DFT-LDA run on Bi3SbTe6, sheet finished: electron affinity (EA) = 4.77 eV
DFT (PBEsol) run on 2H-silicon (10-10), H-terminated 6.7 Å slab finished: electron affinity (EA) = 3.69 eV
r2SCAN meta-GGA run on indium antimonide (InSb), (110) slab, 4.7 Å thin film finished: electron affinity (EA) = 3.76 eV; vs experiment: electron affinity = 4.59 eV (single crystal, (110) face, photoelectric threshold minus gap)
PBEsol+D3(BJ) run on magnesium metasilicate (MgSiO3) (No. 161), (11-20) slab, 4.8 Å thin film finished: electron affinity (EA) = 2.83 eV